DFT results

NaAlP2Se6 (space group C2) was studied in rVV10, where its volume equals 25.0 Å³/atom.
A tellurium-for-selenium substitution (Te_Se) (site 5 of 8) in ZrSn4S2Se8 (space group P3m1, trigonal) (substituted fraction x = 1/24) was studied in HSE06+D3(BJ), where its calculated width of the largest electronic gap close to E_F equals 0.925 eV and its calculated gap between the highest occupied and lowest unoccupied levels equals 0.925 eV.
The neutral oxygen interstitial (O_i) in LaZnF5 (space group C2/c, monoclinic) (28-atom cell, chemical potentials of the pure elements) was studied in DFT (PBEsol), where its formation energy E_f equals 2.30 eV.
Within DFT-LDA, the (10-10) surface plane of In5Bi (space group R32, rhombohedral) (d_slab = 9.9 Å) (remark: doubtful: it includes the strain energy of another functional's geometry) is found to have a surface formation energy of 0.47 J m⁻².
TiNb5W2Co4 (space group I4/mmm, tetragonal) was studied in HSEsol (remark: doubtful: it includes the strain energy of another functional's geometry), where its enthalpy of mixing ΔH_mix from the P4/mmm end members Ti3WCo2 and Nb3WCo2 equals -37.59 meV atom⁻¹.
A (001) thin film of HfIn2 (thickness ~13 Å, Ga replacing the outermost In atoms) was studied in DFT (PBEsol), where its work function Φ equals 3.98 eV.
NdP5 (space group P2_1/m, monoclinic) was studied in r2SCAN meta-GGA, where its spin polarization near the Fermi level equals 61.46 % and its maximum spin magnetic moment on a single atom equals 2.763 μB.
Te substituting for I (next to 4 K and 2 Na) in K3Na2I5 (space group Immm) (1 in 15) was studied in HSE06 hybrid DFT, where its substitutional energy equals 2.45 eV.
The (0 0 1) surface plane of rubidium pentafluoroantimonate (space group Cmcm, orthorhombic) (d_slab = 10.2 Å) was studied in SevenNet-l3i5 (machine-learned potential), where its surface formation energy equals 0.26 J m⁻².
Within rSCAN, a neutral Sr vacancy (site 3 of 3) in BaSr7Ti8O24 (space group Pm-3m) (40-atom cell, from the pure elements) (remark: doubtful: it includes the strain energy of another functional's geometry) is found to have a formation energy E_f of 9.64 eV.
MgTi4N5 (space group Immm) was studied in DFT (PBEsol) (remark: without LO-TO splitting), where its highest-frequency Γ mode without LO–TO splitting equals 618 1/cm.
Within HSE06 hybrid DFT, N substituting for O in Na3POS3 (space group Cmc21) (1 in 4) is found to have a calculated width of the largest electronic gap close to E_F of 1.908 eV, a calculated gap between the highest occupied and lowest unoccupied levels of 1.908 eV, a total magnetization of the cell of 1 μB and a maximum spin magnetic moment on a single atom of 0.506 μB.
A zinc-for-cadmium substitution (Zn_Cd) in MgCdGe2P4 (space group I-4, tetragonal) (substituted fraction x = 1/5) was studied in WC, where its calculated width of the largest electronic gap close to E_F equals 1.276 eV and its calculated gap between the highest occupied and lowest unoccupied levels equals 1.276 eV.
A neutral antimony-on-tellurium antisite defect (Sb_Te) (site 5 of 9) in InSb5Te9 (space group P1, triclinic) (30-atom cell, chemical potentials of the pure elements) was studied in rVV10, where its formation energy E_f equals 0.74 eV.
Zr6Ru5Pd (space group Immm, orthorhombic) was studied in vdW-DF3-opt2 (remark: doubtful: it includes the strain energy of another functional's geometry), where its formation energy from the elements equals -0.64 eV/atom.
Within MACE-MPA-0 (machine-learned potential), HfZrTiSiO8 (space group I-4) is found to have a formation energy from the elements of -3.31 eV/atom.
Within SCAN+rVV10, a neutral Al vacancy in Ni2ZnAl2 (space group P-3m1) (30-atom cell) is found to have an electronic density of states near the Fermi level (within about 0.4 eV) of 0.453 states/eV per atom.
The (3 1 1) surface plane of WRh3 (space group Pm-3m, cubic) (d_slab = 10.4 Å) was studied in HSE06 hybrid DFT (remark: doubtful: it includes the strain energy of another functional's geometry), where its surface formation energy equals 2.86 J m⁻².
Zn substituting for Sn in Zr5SnSb2 (space group C2/c) (1 in 4) was studied in HSE06 hybrid DFT, where its substitutional energy equals 0.13 eV.
Within r2SCAN meta-GGA, a neutral sulfur-on-selenium antisite defect (S_Se) (site 3 of 4) in Zn3SSe2 (space group Cm, monoclinic) (36-atom cell, chemical potentials of the pure elements) is found to have a formation energy E_f of -0.26 eV.
The (1 1 0) surface plane of Mg3RhCu2 (space group P4/mmm, tetragonal) (d_slab = 6.6 Å) was studied in rev-vdW-DF2, where its calculated bandgap equals 0.00 eV.
Within MVS, Ge substituting for Mo in A15 Mo3Sn (space group Pm-3n) (1 in 24) is found to have an electronic density of states near the Fermi level (within about 0.4 eV) of 0.573 states/eV per atom.
The (0 1 0) surface plane of Pb3SnSe4 (space group C2/m, monoclinic) (d_slab = 10.7 Å) was studied in DFT (PBEsol), where its work function Φ equals 4.26 eV.
A (001) film of La2Au4Ag3 (about 7 Å thick (on the ordered crystal's own axes), with Pt for the outermost Au) was studied in HSE06 hybrid DFT (remark: doubtful), where its electronic density of states near the Fermi level (within about 0.2 eV) equals 0.399 states/eV per atom.
A two-dimensional crystal of SrGe2I6 (space group C2/m, monoclinic) (2-layer) was studied in vdW-DF2, where its valence band maximum below the vacuum level equals 6.44 eV.
Within r2SCAN meta-GGA, Sn substituting for Ge in CoNiGe4 (space group Fmmm) (1 in 16) is found to have an electronic density of states near the Fermi level (within about 0.4 eV) of 0.376 states/eV per atom.
Within DFT (PBEsol), the (1 0 0) surface plane of In3Al2P2As3 (space group Imm2, orthorhombic) (d_slab = 8.2 Å) is found to have a calculated minimum direct energy gap of 1.254 eV.
Within HISS, the (100) surface of PtNi3Al4 (space group I4/mmm) (8.2 Å film) is found to have a work function Φ of 4.89 eV.
Pu2Ir3Rh3B4 (space group P6/mmm, hexagonal) was studied in rVV10, where its electronic density of states near the Fermi level (within about 0.4 eV) equals 0.951 states/eV per atom, its spin polarization near the Fermi level equals 68.48 % and its maximum spin magnetic moment on a single atom equals 4.928 μB.
Within PET-MAD-S 1.6+D3(BJ) (machine-learned potential), a two-dimensional crystal of Bi2Sb4Se3Te6 (space group Cm, monoclinic) (1 ML) is found to have a cleavage energy E_cl of 0.35 J m⁻².
Within HSE06 hybrid DFT, a (010) thin film of Ba3Cu2O5 (~8 Å thick, indexed on the ordered crystal's axes, outermost Ba replaced by Sr) is found to have a CBM depth below vacuum of 2.91 eV.
Within HSE06@PBE, the (0 0 1) surface plane of rock-salt silver bromide (space group Fm-3m, cubic) (d_slab = 14.2 Å) is found to have a calculated minimum direct energy gap of 3.484 eV. Measurements on bulk AgBr (phase not stated) find a smallest direct gap of 4.44 eV (4.2 K, exciton peak plus binding energy, optical absorption).